Simulation summary

Crystal & System & Method & Remark & Result \\
\hline
NH-terminated TiN(111) (a full NH monolayer on the sites of the next N layer) & reaction N-H* + HfCp(NMe2)3 → N-Hf(NMe2)3* + CpH (HfCp(NMe2)3 = (cyclopentadienyl)tris(dimethylamido)hafnium), 0.93 nm² supercell & r2SCAN+rVV10 & not checked against measurements & reaction energy (from the separated reactants to the adsorbed products) -0.55 eV; reaction energy (from the separated reactants to the separated products) -0.03 eV; desorption energy of the gaseous product 0.52 eV \\
clean (0001) surface of ruthenium & bis(ethylcyclopentadienyl)ruthenium adsorbed on a full inhibitor layer of benzoic acid (bound by PhCOOH → C7H5O2* + ½ H2; 1.9 per nm²), less one molecule per cell,, 1.57 nm² supercell & transition-state theory on optB88-vdW//r2SCAN+rVV10 & not checked against measurements; the inhibitors move aside, over an unknown barrier; with estimated vibrations & Arrhenius activation energy of molecular desorption (250 °C) 2.42 eV; log10 of the rate constant of molecular desorption in s⁻¹ (150 °C) -10.4; log10 of the rate constant of molecular desorption in s⁻¹ (250 °C) -4.9; log10 of the rate constant of molecular desorption in s⁻¹ (350 °C) -1.1 \\
bare NiSi(010), in the setting Pnma, whose b is the shortest axis & reaction [C4H9S]* + MoCl5 → Cl* + [C4H9S]MoCl4 at a full inhibitor layer of butanethiol (bound by BuSH → C4H9S* + H*; 4.4 per nm²), 1.13 nm² cell, gas at 10 Pa & transition-state theory on optB88-vdW//r2SCAN+rVV10 & not checked against measurements; each molecule is taken to wait as the bound ion; from a constrained structure, not a true saddle; other bonds change too; the products lie above the transition state; the slab has a lower form; with estimated vibrations & log10 of the reverse rate constant in s⁻¹ (400 °C) 5.0 \\
disordered RuO2 layer on Ru(0001), with 3.8 OH per nm² (a model of ruthenium's native oxide) & pentakis(dimethylamido)tantalum adsorbed, 1.57 nm² cell & r2SCAN+rVV10 & one patch of a glass that a learned potential made & shortest distance from the molecule's Ta to the surface's O 2.10 Å; shortest distance from the molecule's N to the surface's Ru 2.08 Å; shortest distance from the molecule's N to the surface's H 1.73 Å; elongation of the molecule's most stretched Ta-N bond on adsorption 19 %; net Bader charge of the adsorbed molecule 0.55 e \\
clean (111) surface of copper & reaction HfCl4 → HfCl3* + Cl* at a full inhibitor layer of imidazole (bound by imidazole → C3H3N2* + ½ H2; 6.1 per nm²), less one molecule per cell,, 1.48 nm² supercell & optB88-vdW//r2SCAN+rVV10 & not checked against measurements & transition-state energy (relative to the separated reactants) 0.57 eV; activation barrier (from the adsorbed state) 1.50 eV; shift of the transition-state energy by the inhibitor (inhibited less uninhibited surface, each at its best site) 1.27 eV; reaction energy (from the separated reactants to the adsorbed products) 0.49 eV \\
bare W(110) & reaction [C2H5O]* + MoO2Cl2 → Cl* + [C2H5O]MoO2Cl* at a full inhibitor layer of ethanol (bound by EtOH → C2H5O* + ½ H2; 6.7 per nm²), less one molecule per cell,, 1.48 nm² cell & optB88-vdW//r2SCAN+rVV10 & not checked against measurements; the reference layer relaxed to a lower form; the top may be a constrained point on the way into the layer & transition-state energy (relative to the separated reactants) -0.32 eV \\
hydroxylated monoclinic ZrO2(-111), with 4.5 bridging OH per nm² & reaction O-H* + HfCl4 → O-HfCl3* + HCl at a full inhibitor layer of acetic acid (bound by AcOH + OH* → C2H3O2* + H2O; 4.5 per nm²), less one molecule per cell,, 1.33 nm² cell & r2SCAN+rVV10 & - & Bader charge of the reacting H atom at the transition state 0.38 e; Bader charge of the reacting Hf atom at the transition state 2.54 e; Bader charge of the reacting Cl atom at the transition state -0.36 e \\
amorphous SiO₂ with 4.1 OH/nm² & reaction O-H* + Ru(EtCp)2 → O-Ru(EtCp)* + EtCpH (Ru(EtCp)2 = bis(ethylcyclopentadienyl)ruthenium) at a full inhibitor layer of (dimethylamino)dimethyl(3,3,3-trifluoropropyl)silane (bound by SiMe2(C2H4CF3)(NMe2) + H* → SiC5H10F3* + C2H7N; 2.1 per nm²), less one molecule per cell,, supercell area 1.45 nm², p_gas = 10 Pa & transition-state theory on r2SCAN+rVV10 & not checked against measurements; one patch of a glass that a learned potential made; the slab has a lower form; with estimated vibrations & Arrhenius activation energy of desorption of the gaseous product (250 °C) 1.36 eV; log10 of the prefactor of desorption of the gaseous product in s⁻¹ (250 °C) 20.5; log10 of the rate constant of desorption of the gaseous product in s⁻¹ (250 °C) 7.4 \\
amorphous HfO₂ with 6.7 OH/nm² & reaction [C6H6N]* + GaMe3 → Me* + [C6H6N]GaMe2 (GaMe3 = trimethylgallium) at a full inhibitor layer of aniline (bound by aniline + OH* → C6H6N* + H2O; 4.2 per nm²), supercell area 1.19 nm², p_gas = 10 Pa & transition-state theory on rev-vdW-DF2//r2SCAN+rVV10 & not checked against measurements; from a constrained structure, not a true saddle; one patch of a glass that a learned potential made; with estimated vibrations & log10 of the net rate per site in s⁻¹, ignoring competing reactions (150 °C) -21.3; log10 of the net rate per site in s⁻¹, ignoring competing reactions (250 °C) -18.0; log10 of the net rate per site in s⁻¹, ignoring competing reactions (350 °C) -15.7 \\
clean (0001) surface of cobalt & reaction Ru(PhEt)(Et-chd) → Ru(Et-chd)* + PhEt* (Ru(PhEt)(Et-chd) = (1-ethyl-1,4-cyclohexadiene)(ethylbenzene)ruthenium), supercell area 1.47 nm², p_gas = 10 Pa & transition-state theory on rev-vdW-DF2//r2SCAN+rVV10 & this method missed its lab check on sticking probabilities; crowded by its periodic images; from a constrained structure, not a true saddle; the adsorbed molecule has a nearly broken bond; with estimated vibrations & log10 of the net rate per site in s⁻¹, ignoring competing reactions (150 °C) 4.2; log10 of the net rate per site in s⁻¹, ignoring competing reactions (250 °C) 4.1; log10 of the net rate per site in s⁻¹, ignoring competing reactions (350 °C) 4.0; log10 of the net rate per site in s⁻¹, ignoring competing reactions (450 °C) 3.5 \\
hydroxylated hexagonal La2O3(0001), with 10.0 OH per nm² & reaction [C6H6N]* + Ru(EtCp)2 → EtCp* + [C6H6N]Ru(EtCp) (Ru(EtCp)2 = bis(ethylcyclopentadienyl)ruthenium) at a full inhibitor layer of aniline (bound by aniline + OH* → C6H6N* + H2O; 3.3 per nm²), less one molecule per cell,, 1.20 nm² cell, gas at 10 Pa & transition-state theory on HSE06-D3(BJ)//r2SCAN+rVV10 & not checked against measurements; from a constrained structure, not a true saddle; the constraint may raise the top; the slab has a lower form; the surface has many forms, and lower ones may exist; the true top may be higher; with estimated vibrations & log10 of the net rate per site in s⁻¹, ignoring competing reactions (150 °C) -42.3; log10 of the net rate per site in s⁻¹, ignoring competing reactions (250 °C) -34.5; log10 of the net rate per site in s⁻¹, ignoring competing reactions (350 °C) -29.2 \\
amorphous Si3N4 with 4.3 NH2 and 4.3 NH per nm², carrying the product of N-H* + Ru(EtCp)(NC4H4) → N-Ru(EtCp)* + pyrrole & reaction Ru(EtCp)* + H2 → RuH* + EtCpH, 1.16 nm² supercell & r2SCAN+rVV10 & not checked against measurements; its edge-sharing tetrahedra may be unusually reactive; one patch of a glass that a learned potential made; the precursor's own reaction is doubtful; the slab has a lower form & reaction energy (from the separated reactants to the adsorbed products) 0.48 eV; reaction energy (from the separated reactants to the separated products) 3.06 eV; reaction energy (from the separated reactants to the separated products, with the surface annealed) 2.76 eV; desorption energy of the gaseous product 2.58 eV \\
clean (110) surface of molybdenum & (tert-butylimido)tris(dimethylamido)tantalum adsorbed on a full inhibitor layer of (dimethylamino)trimethylsilane (bound by SiMe3(NMe2) → SiC5H14N* + ½ H2; 2.0 per nm²), 1.54 nm² supercell & rev-vdW-DF2//r2SCAN+rVV10 & not checked against measurements & molecular adsorption energy (negative if bound) -0.52 eV \\
Si₀.₅Ge₀.₅(100) with OH on each dimer's Si and H on its Ge, on alternate sides of the row & reaction Ge-H* + Hf(NMe2)4 → Ge-Hf(NMe2)3* + HNMe2 (Hf(NMe2)4 = tetrakis(dimethylamido)hafnium), 1.22 nm² supercell & ωB97M-V//r2SCAN+rVV10 & r2SCAN+rVV10 missed its lab check on barriers; one random arrangement of the alloy & activation barrier (from the adsorbed state) 0.90 eV; transition-state energy (relative to the separated reactants) -0.32 eV \\
wurtzite CoO(0001) with 5.7 bridging OH per nm² (a model of cobalt's native oxide) & reaction SiMe2(NMe2)2 → SiMe2(NMe2)* + NMe2* (SiMe2(NMe2)2 = bis(dimethylamino)dimethylsilane), 1.40 nm² cell & r2SCAN+rVV10 & this method missed its lab check on barriers & transition-state energy (relative to the separated reactants) -0.26 eV \\
amorphous Al₂O₃ with 7.2 OH/nm² & reaction O-H* + MoCl5 → O-MoCl4* + HCl at a full inhibitor layer of (dimethylamino)dimethyl(3,3,3-trifluoropropyl)silane (bound by SiMe2(C2H4CF3)(NMe2) + H* → SiC5H10F3* + C2H7N; 1.8 per nm²), 1.11 nm² supercell & optB88-vdW//r2SCAN+rVV10 & not checked against measurements; one patch of a glass that a learned potential made; the slab has a lower form & reaction energy (from the separated reactants to the adsorbed products) -0.75 eV; reaction energy (from the separated reactants to the separated products) -0.30 eV \\
bare CoSi₂(111) slab with a Si-Co-Si top trilayer & reaction Hf(NMe2)4 → C8H23HfN4* + H* (by C-H scission; Hf(NMe2)4 = tetrakis(dimethylamido)hafnium) at a full inhibitor layer of butanethiol (bound by BuSH → C4H9S* + H*; 3.6 per nm²), 1.10 nm² supercell & rev-vdW-DF2//r2SCAN+rVV10 & not checked against measurements; a product has no bond to the surface, and might desorb & reaction energy (from the separated reactants to the adsorbed products) 0.89 eV \\
amorphous Ta₂O₅ with 4.7 OH/nm² after O-H* + Ru(cymene)(chd) → O-Ru(cymene)(chd·H)* & reaction Ru(cymene)(chd·H)* + H2 → RuH(cymene)* + chd·H2, 1.27 nm² supercell & ωB97M-V//r2SCAN+rVV10 & not checked against measurements; one patch of a glass that a learned potential made; other bonds change too; the slab has a lower form & reaction energy (from the separated reactants to the adsorbed products) 0.47 eV; reaction energy (from the separated reactants to the separated products) 0.53 eV; desorption energy of the gaseous product 0.06 eV \\
W(110) with one O per two surface atoms in threefold hollows (2×1) versus amorphous SiO₂ carrying 4.1 OH per square nanometre & initial uptake of tricarbonyl(trimethylenemethane)ruthenium with no inhibitor, precursor partial pressure 10 Pa & transition-state theory on rev-vdW-DF2//r2SCAN+rVV10 (no better than guessing on published processes) & this method missed its lab check on sticking probabilities; first steps on ideal surfaces, not a film's selectivity; one patch of a glass that a learned potential made; the limits are for a further step that takes 1 s or no time; the reference surface relaxed to a lower form; the slab has a lower form; this approach missed its lab check on selectivity; uptake on O-covered W is rough & lower limit of log10 of the uptake rate on O-covered W over that on SiO2 (150 °C) 0.8; lower limit of log10 of the uptake rate on O-covered W over that on SiO2 (250 °C) 0.5; lower limit of log10 of the uptake rate on O-covered W over that on SiO2 (350 °C) 0.5; upper limit of log10 of the uptake rate on O-covered W over that on SiO2 (150 °C) 8.0; upper limit of log10 of the uptake rate on O-covered W over that on SiO2 (250 °C) 8.5; upper limit of log10 of the uptake rate on O-covered W over that on SiO2 (350 °C) 9.0 \\
GaN(0001) with 3/4 ML OH and 1/4 ML H₂O on the top-layer Ga atoms & RuO4 adsorbed, 1.05 nm² supercell & r2SCAN+rVV10 & the polar slab has an unscreened field; the slab has a lower form & change in the cell's dipole moment on adsorption (positive if its positive end points outward) -0.07 e Å; zero-point correction to the adsorption energy 0.02 eV; harmonic entropy of adsorption (250 °C, 1 bar) -142 J/(mol K) \\